With r2SCAN+rVV10, we obtain for La3Sb2As (Immm) a free-carrier plasma frequency of 0.88 eV, a root mean square (RMS) electron velocity on the Fermi surface of 3.80 ×10⁵ m/s, a product of electrical resistivity ρ and carrier mean free path λ of 255 ×10⁻¹⁶ Ω m², a minimum plasma energy ħω_p of 0.84 eV, a largest principal value of ω$_{p}$ of 0.90 eV and a product of bulk resistivity and mean free path (ρ$_{0λ}$) along the optimal axis of 246 ×10⁻¹⁶ Ω m².
Calculations on Ti$_{4}$AlC$_{3}$ (#194) with r²SCAN yield an ε″ (interband, 0.5 eV) of 41, an ε″ (interband, 0.75 eV) of 27, an ε″ (interband, 1 eV) of 21, an ε″ (interband, 1.25 eV) of 25, an ε″ (interband, 1.5 eV) of 21 and an ε″ (interband, 2 eV) of 23.
With r2SCAN+rVV10, we obtain for CsNaTeCl$_{6}$ (#149) an atomic volume of 34.9 Å³/atom.
With r2SCAN+rVV10, we obtain for K$_{2}$PbMgCl$_{6}$ (#14) a DOS-weighted average of E − E$_{VBM}$ over occupied Cl 3p states of -1.53 eV.